First-principles data

crystal  space group  method  energy above this crystal of the lowest-lying other polymorph found in a search (ML potential only, both structures optimized) [meV per atom]
Cu<sub>2</sub>Mg<sub>3</sub>Sn<sub>3</sub>  Imm2  a learned potential  -41
F<sub>2</sub>P<sub>2</sub>Zn<sub>3</sub>  P-3m1  a learned potential  -251
Au<sub>3</sub>InSb<sub>2</sub>  Cmcm  a learned potential  -8
sodium pentazolate  Amm2  a learned potential  -222
Bi<sub>5</sub>La<sub>3</sub>Ti  P6<sub>3</sub>/mcm  a learned potential  167